First-principles data

[optB86b-vdW on r2SCAN geometries] Mo2C (Pbcn), dissolved Si, rich limits set by the pure elements or spontaneous vacancies, ignoring other compounds (remark: the same calculation in r2SCAN missed its lab check): equilibrium activation energy of diffusion by Mo vacancies, from its most stable site (Mo-rich) = 5.01 eV, equilibrium activation energy of diffusion by Mo vacancies, from its most stable site (C-rich) = 4.73 eV
[DFT (r2SCAN)] Mo3Si (Pm-3n), Nb dissolved, rich limits set by the pure elements or spontaneous vacancies, ignoring other compounds (remark: this method missed its lab check): equilibrium activation energy of diffusion by Mo vacancies, from its most stable site (Mo-rich) = 5.52 eV, equilibrium activation energy of diffusion by Mo vacancies, from its most stable site (Si-rich) = 5.08 eV
[DFT (r2SCAN)] MoN (Pnma), Re dissolved, rich limits set by the pure elements or spontaneous vacancies, ignoring other compounds (remark: this method missed its lab check; the perfect host can distort, which makes this less sure; this route is in doubt): equilibrium activation energy of diffusion by Mo vacancies, from its most stable site (Mo-rich) = 3.54 eV, equilibrium activation energy of diffusion by Mo vacancies, from its most stable site (N-rich) = 2.51 eV
[PBEsol on r2SCAN geometries] MoC (P-6m2), Cd dissolved, rich limits set by the pure elements or spontaneous vacancies, ignoring other compounds (remark: the same calculation in r2SCAN missed its lab check): equilibrium activation energy of diffusion by Mo vacancies, from its most stable site (Mo-rich) = 9.13 eV, equilibrium activation energy of diffusion by Mo vacancies, from its most stable site (C-rich) = 8.67 eV